HSE06 run on Mo4ZrS10 (space group #164) finished: computed energy band gap = 0.0 eV
MS-B86bl run on Ba4Ni (space group #221) finished: computed energy band gap = 0.0 eV
PBEsol run on Rb2VBr5 (space group #107), uniaxially strained by -1.6% along [001] finished: computed energy band gap = 0.0 eV
r2SCAN run on Ti8In (space group #139) finished: computed energy band gap = 0.0 eV
vdW-DF2 run on Ag3Rh3Ir6Al4 (space group Cm) finished: computed energy band gap = 0.0 eV
r2SCAN run on IrNi5CuPd (space group #71) finished: computed energy band gap = 0.0 eV
HSE06 run on Ag2HfS2Se (space group C2/m), +1% uniaxial strain along [010] finished: computed energy band gap = 2.0 eV
PBEsol run on CrRu3 (space group #221), constrained to the CrCo3 lattice finished: computed energy band gap = 0.0 eV
optB86b-vdW run on Y2CuAgSe4 (space group Pm), +2.4% biaxial strain in the (001) plane finished: computed energy band gap = 1.2 eV
LDA run on Ti2Sn (space group P63/mmc), +1.2% shear strain between [1-100] and [0001] finished: computed energy band gap = 0.0 eV
HSE06 run on MgScPdNi (space group #216) finished: computed energy band gap = 0.0 eV
HSE06 run on ordered Ba0.25Sr0.75O2 (space group #69), uniaxially strained by -1% along [001] finished: computed energy band gap = 4.2 eV
PBEsol run on TaTiCo2 (space group #47), Pmmm ordering (remark: doubtful) finished: computed energy band gap = 0.0 eV
HSE06 run on Pd2Te3 (space group #148) finished: computed energy band gap = 0.0 eV
GW (G0W0@r2SCAN) run on MgCd3SeTe3 (space group R3m) finished: computed energy band gap = 1.9 eV
revTPSS run on CaSc2HfO6 (space group #123) finished: computed energy band gap = 1.7 eV
WC run on Ti2Zr2O (space group #123), biaxial ε∥ = +1.6%, (110) plane finished: computed energy band gap = 0.0 eV
GW (G0W0@r2SCAN) run on SnSe2 (space group P21/c) finished: computed energy band gap = 2.7 eV [experimental value: SnSe2 (phase not stated): band gap 1.0 eV (single crystal, indirect)]
PBEsol run on La7YO12 (space group #6), biaxial ε∥ = -0.8%, (001) plane finished: computed energy band gap = 2.2 eV
LDA run on NbPt2S4Te2 (space group #12), constrained to the VPt2S4Te2 lattice finished: computed energy band gap = 0.0 eV
HSE06 run on HfTiCo2Ge4 (space group #99) finished: computed energy band gap = 0.0 eV
PBEsol run on Nb5Ag3 (space group #35) finished: computed energy band gap = 0.0 eV
HSE06 run on bismuth oxytelluride (space group #139) finished: computed energy band gap = 0.3 eV
r2SCAN+rVV10 run on SnSi5C6 (space group #146), uniaxially strained by -3% along [0001], zero transverse strain finished: computed energy band gap = 2.8 eV
HSE06+D3(BJ) run on Hf2SnS4Se2 (space group P3m1), +0.75% biaxial strain in the (0001) plane finished: computed energy band gap = 1.4 eV
PBEsol run on Ag3TaSeTe3 (space group R3m) finished: computed energy band gap = 0.2 eV
HSEsol run on A15 V3Au, uniaxially strained by +1% along [001] finished: computed energy band gap = 0.0 eV [experimental value: unstrained V3Au (A15, Pm-3n): band gap 0 eV (a metal, no gap)]
HSE06 run on FeAgCu2 (space group #119) finished: computed energy band gap = 0.0 eV
HSE06 run on dinickel trioxide (space group #206) (remark: doubtful: the run may have ended in a false, metastable or unconverged electronic or spin state) finished: computed energy band gap = 0.0 eV
optB86b-vdW run on SnTa2Te5Se (space group #8) finished: computed energy band gap = 0.0 eV
HSE06 run on C2H2Cl4 (space group #14) finished: computed energy band gap = 6.7 eV
optB88-vdW run on Cu2V2Se3S3 (space group #6), uniaxially strained by -0.75% along [001] finished: computed energy band gap = 0.0 eV